SrGe3Br6 (Cc) by r2SCAN+rVV10 -> formation enthalpy -1.0 eV/atom
CaHfS3 (Pnma) by r2SCAN+D3 -> formation enthalpy -2.1 eV/atom